Calculated properties

(100)-oriented Si substrate (2×1, every dimer atom bonded to one H) relative to an amorphous SiO2 substrate (4.1 OH/nm²), initial uptake of (2,4-dimethylpentadienyl)(ethylcyclopentadienyl)ruthenium with no inhibitor, p_precursor = 10 Pa / transition-state theory on optB88-vdW//r2SCAN+rVV10 (no better than guessing on published processes) (remark: r2SCAN+rVV10 missed its lab check on sticking probabilities; first steps on ideal surfaces, not a film's selectivity; one patch of a glass that a learned potential made; the slab has a lower form; this approach missed its lab check on selectivity; uptake on SiO2 is rough) / log10 of the uptake rate on H-terminated Si over that on SiO2 (250 °C): -6.8 / log10 of the uptake rate on H-terminated Si over that on SiO2 (350 °C): -6.6